Formula & Space group & System & Functional & Remark & γ_surf [J m⁻²] \\
\hline
H4NF & P63mc & (10-10) surface, 11.3 Å film & DFT-LDA & - & 0.25 \\
InAlO3 & P6_3/mmc & (10-10) surface plane, film 11.3 angstroms in thickness & DFT-LDA & doubtful: it includes the strain energy of another functional's geometry & 1.25 \\
RhCo & R-3m & (11-20) surface plane, film 5.2 angstroms in thickness & DFT (PBEsol) & - & 2.63 \\
o-HfO2 & Pca2_1 & (1 0 0) surface plane, film 10.4 angstroms in thickness & DFT (PBE) & doubtful: it includes the strain energy of another functional's geometry & 1.34 \\
Nb3V2N5 & Amm2 & (0 1 0) surface plane, film 21.4 angstroms in thickness & DFT (PBE) & doubtful: it includes the strain energy of another functional's geometry & 3.00 \\
W2Mo & I4/mmm & (0 0 1) surface plane, film 9.5 angstroms in thickness & optB88-vdW & - & 4.08 \\
NaMo3Se3 & P6_3/m & (0001) surface plane, film 4.5 angstroms in thickness & PET-OMAD-S (machine-learned potential) & - & 0.99 \\
Fe2B & I4/mcm & (101) surface, 4.8 Å film & DFT (PBEsol) & - & 3.12 \\
ordered PbS0.6Te0.4 & R-3m & (11-20) surface plane, film 8.6 angstroms in thickness & MACE-MPA-0 (machine-learned potential) & - & 0.18 \\
B2 AuMg & Pm-3m & (110) surface, 18.4 Å film & optB86b-vdW & doubtful: it includes the strain energy of another functional's geometry & 1.05 \\
RuNiAl3 & I4mm & (110) surface, 8.6 Å film & r2SCAN meta-GGA & - & 1.72 \\
cuprite Cu2O & - & (1 1 1) surface plane, film 4.9 angstroms in thickness & r2SCAN meta-GGA & doubtful: it includes the strain energy of another functional's geometry & 0.96 \\
InCl & Cmcm & (1 0 0) surface plane, film 4.3 angstroms in thickness & DFT (PBEsol) & - & 0.14 \\
AlGaPAs & Pmc21 & (010) surface, 6.8 Å film & MS2 & doubtful: it includes the strain energy of another functional's geometry & 0.66 \\
RbLiS & P4/nmm & (100) surface, 8.7 Å film & DFT (PBEsol) & - & 0.41 \\
MgZn3O4 & Imm2 & (100) surface, 5.2 Å film & DFT (PBEsol) & - & 1.20 \\
Li2IrGa & F-43m & (1 1 0) surface plane, film 10.5 angstroms in thickness & SevenNet-0 (machine-learned potential) & - & 0.80 \\
CuP2 & P2_1/c & (0 0 1) surface plane, film 3.5 angstroms in thickness & DFT (PBE) & - & 0.79 \\
trirutile-type MgTa2O6 & - & (0 0 1) surface plane, film 18.5 angstroms in thickness & DFT (PBE) & - & 1.94 \\
TaW & Cmmm & (0 1 0) surface plane, film 9.2 angstroms in thickness & MACE-MPA-0 (machine-learned potential) & - & 2.77 \\
CsCl-type IrAl & - & (1 1 0) surface plane, film 12.7 angstroms in thickness & r2SCAN meta-GGA & doubtful: it includes the strain energy of another functional's geometry & 2.00 \\
MoAs2 & C2/m & (1 0 0) surface plane, film 3.9 angstroms in thickness & r2SCAN meta-GGA & - & 1.21 \\
Cd5HgS6 & Cm & (0 1 0) surface plane, film 12.6 angstroms in thickness & PET-MAD-S 1.6+D3(BJ) (machine-learned potential) & - & 0.57 \\
PdNi & R-3m & (11-20) surface plane, film 4.0 angstroms in thickness & DFT (PBE) & doubtful: it includes the strain energy of another functional's geometry & 1.71 \\
Au2O3 & Fdd2 & (0 1 0) surface plane, film 9.6 angstroms in thickness & r2SCAN meta-GGA & - & 1.42 \\
wurtzite AlN & - & (10-10) surface plane, film 5.4 angstroms in thickness & PET-OMAD-S (machine-learned potential) & - & 2.12 \\
NbMnP & Pnma & (0 1 0) surface plane, film 5.4 angstroms in thickness & DFT (PBE) & - & 2.45 \\
eta-AuSn4 & Ccce & (0 0 1) surface plane, film 10.0 angstroms in thickness & SevenNet-l3i5 (machine-learned potential) & - & 0.29 \\
LiGaS2 & P-3m1 & (10-10) surface plane, film 12.2 angstroms in thickness & DFT (PBEsol) & - & 0.52 \\
VW2CN2 & Amm2 & (0 1 0) surface plane, film 5.7 angstroms in thickness & r2SCAN+rVV10 & doubtful: it includes the strain energy of another functional's geometry & 3.30 \\
RhNiAs & P4/nmm & (1 0 0) surface plane, film 8.9 angstroms in thickness & DFT-LDA & doubtful: it includes the strain energy of another functional's geometry & 2.10 \\
ordered Hf0.5Ti0.5MoC2 & C2/m & (0 1 0) surface plane, film 7.8 angstroms in thickness & PET-OMAD-S (machine-learned potential) & - & 3.14 \\